r²SCAN+rVV10 gives SiMeCl3 adsorbed on Si(100)-(2×1), with one OH and one H on each dimer, and every OH on the same side of the row (coverage 0.85 per nm², intact) (remark: the clean slab may have lower forms) a closest H···Cl hydrogen-bonding contact, surface O-H as donor of 2.58 Å, a largest Si-Cl bond length change upon adsorption of 0.014 Å, a largest Si-C bond length change upon adsorption of -0.005 Å and a largest C-H bond length change upon adsorption of 0.001 Å.
r²SCAN+rVV10 gives trimethyl(pyrrolidino)silane adsorbed on amorphous SiO2 with 4.1 OH per nm² (coverage 0.69 per nm², intact) (remark: one small patch, and a learned potential made the glass; the surface is metastable, as it has a lower form; at best metastable, as a reacted form is lower in r2SCAN+rVV10) a closest H···N hydrogen-bonding contact, surface O-H as donor of 1.51 Å, a largest Si-N bond length change upon adsorption of 0.051 Å, a largest C-N bond length change upon adsorption of 0.037 Å and a largest C-C bond length change, adsorbed minus free molecule of 0.013 Å.
r²SCAN+rVV10 predicts that BuNH2 adsorbed on TiN(111), with a full layer of O in the places of the next N, and H on one O in three (coverage 1.08 per nm², intact) (remark: an idealized termination; at best metastable, as a reacted form is lower in r2SCAN+rVV10) has a closest H···N hydrogen-bonding contact, surface O-H as donor of 1.42 Å and a largest C-N bond length change upon adsorption of 0.014 Å.
r²SCAN+rVV10 predicts that 2,2,6,6-tetramethyl-3,5-heptanedione (enol) adsorbed on β-Si3N4(0001) with 6.0 NH2 and 6.0 NH per nm² (coverage 0.67 per nm², intact) has a closest H···O hydrogen-bonding contact, surface N-H as donor of 2.23 Å.
r²SCAN+rVV10 gives SiMe3(NMe2) adsorbed on aminated monoclinic HfO2(001), with 3.8 bridging NH2 and 3.8 bridging OH per nm² (coverage 0.95 per nm², intact) (remark: the surface is metastable, as it has a lower form) a minimum H-bond length, surface N-H···N (H···acceptor distance) of 2.10 Å and a largest Si-N bond length change upon adsorption of 0.010 Å.
r²SCAN+rVV10 gives aniline adsorbed on GaN(0001), with OH on three in four of the top Ga atoms and H2O on the rest (coverage 0.95 per nm², intact) (remark: the slab has an unscreened polarization field; the surface is metastable, as it has a lower form; at best metastable, as a reacted form is lower in r2SCAN+rVV10) a closest H···N hydrogen-bonding contact, surface O-H as donor of 1.82 Å and a largest C-N bond length change upon adsorption of 0.012 Å.
r²SCAN+rVV10 predicts that Ge(NMe2)4 adsorbed on hydroxylated α-Al2O3(0001), with 15.3 bridging OH per nm² (coverage 0.73 per nm², intact) has a closest H···N hydrogen-bonding contact, surface O-H as donor of 2.12 Å, a largest Ge-N bond length change upon adsorption of 0.020 Å, a largest C-N bond length change upon adsorption of 0.015 Å and a largest C-H bond length change upon adsorption of 0.013 Å.
r²SCAN+rVV10 predicts that SiMe3(OEt) adsorbed on amorphous Si2N2O with 1.7 NH2, 3.4 OH and 3.4 NH per nm² (coverage 0.85 per nm², intact) (remark: one small patch, and a learned potential made the glass; the surface is metastable, as it has a lower form) has a minimum H-bond length, surface O-H···O (H···acceptor distance) of 1.96 Å, a largest Si-O bond length change upon adsorption of 0.022 Å, a largest C-O bond length change upon adsorption of 0.019 Å and a largest Si-C bond length change upon adsorption of -0.011 Å.